Crystal & Space group & Case & Functional & Remark & Result \\
\hline
hydrogen loss from adsorbed CH$_3$CH$_2$CH$_2$CH$_3$ (CH$_3$CH$_2$CH$_2$CH$_3$* → CH$_3$CH$_2$CH$_2$CH$_2$* + H*) on the Si/Ti-terminated C54-TiSi$_2$(131) slab with bulk axes a < b < c & - & - & rev-vdW-DF2 & not checked against measurements & surface reaction energy ΔE, each adsorbate in its own cell 0.20 eV \\
loss of one O atom from adsorbed N$_2$O to the Ir(111) surface, leaving N$_2$* and O*, at a PF$_3$ precoverage of 2.9 per nm² & - & surface cell area 1.03 nm² & RPBE//rev-vdW-DF2 & - & E$_{TS}$ − E(separately adsorbed products) 2.36 eV; E$_{TS}$ relative to the gas-phase reactant 0.45 eV; difference in gas-referenced transition-state energy between the covered and clean surfaces (covered − clean) 0.15 eV \\
fragmentation of surface-bound Si$_3$H$_8$ into surface-bound SiH$_3$SiH$_2$ and SiH$_3$ on silicon-terminated NiSi$_2$(111) with 15.6 predeposited silicon atoms per square nanometer & - & surface cell area 1.15 nm² & harmonic transition-state theory on RPBE//rev-vdW-DF2 & the reactant is unbound in this method, so this means little & log10 k$_{fwd}$ (s⁻¹) at 200 °C -1.4; log10 k$_{fwd}$ (s⁻¹) at 300 °C 0.9; log10 k$_{fwd}$ (s⁻¹) at 400 °C 2.6 \\
(101) surface of α-cristobalite SiO$_2$ with 4.9 Q³ silanols per nm² & - & reaction O-H* + O-SiH2(NEt2)* → (O)2SiH2* + HNEt2 (later ligand exchange; following O-H* + SiH2(NEt2)2 → O-SiH2(NEt2)* + HNEt2; the grafted Si is bonded to one O of the surface), 1.63 nm² supercell & RPBE//r²SCAN+rVV10 & r2SCAN+rVV10 missed its lab check on barriers & energy barrier 0.91 eV; reverse barrier, largest rise from a minimum to a saddle 0.97 eV \\
HfO$_2$ & Pca2$_1$ & Si-vacancy pair ($\mathrm{Si_{Hf}}$–$\mathrm{V_{O}}$), charge -1, spin 1/2, on the O site with 3 Hf at a mean 2.10 Å, about C1 symmetry, nucleus: O with 1 Si at 1.74 Å and 2 Hf at 2.07 to 2.20 Å, 1.74 Å from the atom with the most spin & DD-PBE0 on HSE06 geometries & the electron may be partly the host's own & isotropic ¹⁷O HFCC -6.51 MHz; ¹⁷O anisotropic HFCC A$_{aniso}$ (A∥ = A$_{iso}$ + 2A_aniso) -4.39 MHz; nuclear quadrupole coupling constant of ¹⁷O -3.58 MHz; Voronoi spin population of the atom 0.040 electrons \\
gaseous Cr(CO)5(SMe2)⁻ & - & in loosely held pieces, anion of: pentacarbonyl(dimethyl sulfide)chromium & ωB97M-V//ωB97X-D3(BJ) & - & GS spin multiplicity 2 \\
ferroelectric o-phase (Pca21) Hf$_{0.5}$Zr$_{0.5}$O$_2$ (001) layer between two grounded O-terminated IrO$_2$ (100) contacts & - & 8 cation planes thick, ordered alloy, rutile IrO2 strained to fit the film, abrupt single-domain model, polarization counted from cubic fluorite, with 1/2 O removed and 1/2 F added for each outermost cation at its top interface, polarized away from the top interface & TASK on r²SCAN+rVV10 geometries & the same calculation in HSE06 missed its lab check & n-type Schottky barrier with polarisation pointing away from the interface 3.40 eV; electron Schottky barrier height with polarization pointing toward the interface 2.04 eV; hole barrier height for polarization directed away from the interface 1.92 eV; hole Schottky barrier height with polarization pointing toward the interface 3.27 eV \\
a free-standing (100) film of 8 cation layers cut from tetragonal (P42/nmc) ZrO2 & - & indexed on a 3.6 × 3.6 × 5.2 Å cell, with 5 H2O taken up on each face per 37 Å² cell & LDA on r²SCAN+rVV10 geometries & not checked against measurements; it may have no barrier to the lower form; only metastable & energy with respect to the bulk monoclinic (P21/c) phase and isolated H$_2$O at 0 K -370.0 meV per cation \\
cleavage of adsorbed OH into coadsorbed H and O on an Rh(111) surface with a preexisting O coverage of 9.9 nm⁻² & - & surface cell area 1.01 nm² & r²SCAN+rVV10//rev-vdW-DF2 & not checked against measurements; the layer rearranges into a higher form than its reference, and a lower one may exist; the search may have missed a lower arrangement of the layer; the slab's lower magnetic state isn't used & surface reaction energy ΔE, each adsorbate in its own cell 0.48 eV \\
amorphous oxide with a metal composition of In:Ga:Zn = 10:1:1 & - & O atom (bonded to 2 In and 1 Ga; 2.83 Å from the defect) at an O vacancy holding one H (charge +1; as H on metal; the missing O was bonded to 3 In and 1 Ga; nearest metals Ga at 1.9 Å, In at 2.3 Å, In at 2.5 Å, In at 2.8 Å and In at 3.5 Å) & LAK on r²SCAN geometries & such values missed their lab check; a learned potential made the glass & ¹⁷O quadrupolar coupling constant C_Q -3.06 MHz \\
alpha-Al2O3 & R-3c & Ca on Al's site next to interstitial Cu, in its lowest form at each charge & DD-r²SCAN & not checked against measurements & lowest principal value of the force dipole tensor at defect charge q = 0 (positive when it dilates the crystal) 33.2 eV; intermediate eigenvalue of the elastic dipole tensor in charge state 0 (positive for lattice expansion) 39.6 eV; largest eigenvalue of the defect force-dipole tensor at charge 0 (positive when the defect expands the lattice) 39.6 eV \\
dimerized Si(100)-(2×1) with one terminal Si-H bond per dimer atom & - & etch step (*Si)2(*SiH)Si• + FNO(g) → (*Si)2(*SiH)SiF + NO(g) (the dangling bond taking F from FNO), 1.18 nm² surface cell & r²SCAN+rVV10 & its k-points omit Γ, so the gap may be too wide & calculated electronic gap of the starting thin slab model, counting surface states 1.13 eV \\
gaseous PtBr(CO)2 & - & name: bromodicarbonylplatinum & binary-encounter-Bethe (BEB) theory on G0W0 levels//ωB97X-D3(BJ) & not checked against measurements & total ionisation cross section σ$_{ion}$ for 10 eV electrons 0.198 Å²; total ionisation cross section σ$_{ion}$ for 12 eV electrons 1.23 Å²; total ionisation cross section σ$_{ion}$ for 15 eV electrons 3.34 Å²; total ionisation cross section σ$_{ion}$ for 20 eV electrons 6.57 Å²; total ionisation cross section σ$_{ion}$ for 30 eV electrons 11.5 Å²; total ionisation cross section σ$_{ion}$ for 50 eV electrons 15.5 Å² \\
clean (11$\bar{2}$0) face of InN & - & reaction Al(CH3)3(g) → Al(CH3)2* + CH3* (dissociative adsorption; Al(CH3)2 goes to the N atom and CH3 to the In atom) at two bonded surface atoms (bare In and bare N), 1.40 nm² surface cell & ωB97M-V//r²SCAN+rVV10 & r2SCAN+rVV10 missed its lab check on barriers; the saddle covers only part of the step; the saddle may be that of another motion & activation barrier from the adsorbed state 0.43 eV; transition state energy with respect to the isolated reactants -2.51 eV; reverse barrier 0.22 eV \\
SiH$_4$* → SiH$_3$* + H* on the Si-terminated NbSi$_2$(10$\bar{1}$2) surface with 7.8 CH$_3$/nm² preadsorbed & - & surface cell area 1.53 nm² & harmonic transition-state theory on RPBE//rev-vdW-DF2 & the surface itself rearranges; the layer rearranges into a higher form than its reference, and a lower one may exist; may include a further rebuilding of the surface; any barrier to entering the layer is left out & log10 of the reactive sticking coefficient at 300 °C, neglecting site blocking by the layer -8.9 \\
SiH$_2$I$_2$* → SiH$_2$I* + I* on Ni/Si-terminated NiSi(111) with 1.9 EtCp/nm² preadsorbed & - & surface cell area 1.54 nm² & harmonic transition-state theory on rev-vdW-DF2 & this method missed its lab check on clean surfaces' barriers & log10 k$_{fwd}$ (s⁻¹) at 200 °C 11.7; log10 k$_{fwd}$ (s⁻¹) at 300 °C 11.8; log10 k$_{fwd}$ (s⁻¹) at 400 °C 11.9; lg(k$_{rev}$/s⁻¹) at 300 °C, site-normalised, unit coverages 0.8; log10 of the reactive sticking coefficient at 300 °C, neglecting site blocking by the layer 0.0 \\